r2SCAN+rVV10 gives CeZrF7 in P2_1, No. 4 a bulk modulus B of 27 GPa. DFT (r2SCAN) gives Al5O3N3 in Pmm2, No. 25 a bulk modulus B of 134 GPa. DFT (r2SCAN) gives LiY6S8 in Fm-3m, No. 225 a bulk modulus B of 87 GPa. r2SCAN+rVV10 gives ordered CuGaTe1.5S0.5 in C2, No. 5 a bulk modulus B of 64 GPa. DFT (r2SCAN) gives Mn2FeGa3 in Cmce a bulk modulus B of 113 GPa. r2SCAN+rVV10 gives Sr2CdAs2 in Cmc2_1, No. 36 a bulk modulus B of 45 GPa. r2SCAN+rVV10 predicts that Rb2WS4 in Pnma has a bulk modulus B of 19 GPa. DFT (r2SCAN) gives Ca2ZnGe3 in P6_3/mmc, No. 194 a bulk modulus B of 56 GPa.